PBEsol on HSE06 geometries predicts that an Al dopant on a Zr site in baddeleyite (ZrO2) (charge 0, spin 1/2, about C1 symmetry, nucleus: Zr with 7 O at 2.05 to 2.32 Å, 2.32 Å from the atom with the most spin) (remark: a lower, rearranged state exists) has a ⁹¹Zr nuclear quadrupole coupling constant (NQCC) of -34.6 MHz and a net spin within the atom's Voronoi cell of -0.011 electrons.
HSE06 predicts that the vacancy–vacancy complex (V_O–V_Zr) in ordered Hf0.5Zr0.5O2 (space group Pc) (polar orthorhombic phase, Hf and Zr in alternate (001) planes, charge -1, spin 1/2, on the O site with 1 Hf and 2 Zr at a mean 2.11 Å, about C1 symmetry, nucleus: Zr with 8 O at 2.04 to 2.73 Å, 2.73 Å from the atom with the most spin) (remark: this charge is never the stable one) has a ⁹¹Zr nuclear quadrupole coupling constant (NQCC) of -23.4 MHz, an asymmetry parameter η of 0.66, a net spin within the atom's Voronoi cell of -0.008 electrons, a s-projected spin magnetization within the atom's PAW sphere of -0.001 electrons and an integrated d spin density inside the atomic PAW sphere of -0.005 electrons.
r²SCAN on HSE06 geometries predicts that a vacancy of Si in ZrSiO4 (space group I41/amd) (charge -3, spin 1/2, about Cs symmetry, nucleus: Zr with 8 O at 1.91 to 2.37 Å, 4.52 Å from the atom with the most spin) (remark: this charge is never the stable one; the sign means little, as η is near 1) has a ⁹¹Zr nuclear quadrupole coupling constant (NQCC) of -43.3 MHz.